Calculated properties

Cs₂CoF₅ (cesium cobalt fluoride) (P4/mmm) by MS1 -> net magnetic moment μ 0.00 Bohr magnetons per atom
SrMnNiGe₂ (strontium manganese nickel germanide) (C2) by HSE06 -> net magnetic moment μ 0.90 Bohr magnetons per atom
weberite-type Na₂NiCrF₇, under biaxial strain of -1.5% in the (001) plane by PBEsol -> net magnetic moment μ 0.45 Bohr magnetons per atom
Cs2NaVI6 (P-3m1), +4.5% shear strain between [1-100] and [0001] by WC -> net magnetic moment μ 0.20 Bohr magnetons per atom
intermetallic CoNiAgCu (Pmm2), -0.5% strain applied along the [001] axis by PBEsol -> net magnetic moment μ 0.50 Bohr magnetons per atom
Ba₂DyBiO₆ (barium dysprosium bismuth oxide) (Fm3̄m), external pressure of 4 GPa by PBEsol -> net magnetic moment μ 0.50 Bohr magnetons per atom
K₂MnBr₄ (potassium manganese bromide) (I4/mmm), same cell size and shape as Rb₂MnBr₄ by r2SCAN -> net magnetic moment μ 0.71 Bohr magnetons per atom
VMo3S7Te (P3m1) by rev-vdW-DF2 -> net magnetic moment μ 0.05 Bohr magnetons per atom
rubidium hexafluororuthenate(V) (R3̄m) by PBEsol0 -> net magnetic moment μ 0.38 Bohr magnetons per atom
intermetallic FePd₂Pt₅ (I4/mmm), external pressure of 1.5 GPa by BEEF-vdW -> net magnetic moment μ 0.68 Bohr magnetons per atom
Rb₅RhSeO₂ (P4/mmm) by DD-r2SCANH -> net magnetic moment μ 0.22 Bohr magnetons per atom
intermetallic ReCo₃ (P6₃/mmc) by r2SCAN -> net magnetic moment μ 0.66 Bohr magnetons per atom
CoRu₂Sb (cobalt ruthenium antimonide) (Fm3̄m), under biaxial strain of +3% in the (111) plane by r2SCAN+rVV10 -> net magnetic moment μ 0.62 Bohr magnetons per atom
Zr4MnPdP2 (Pm) by LDA -> net magnetic moment μ 0.15 Bohr magnetons per atom
Fe₄STe₃ (P4mm), under biaxial strain of +4.5% in the (001) plane by HSE06 -> net magnetic moment μ 1.06 Bohr magnetons per atom
CaCr₂O₅ (calcium chromium oxide) (P2₁/m) by HSEsol (remark: not the ground state) -> net magnetic moment μ 0.00 Bohr magnetons per atom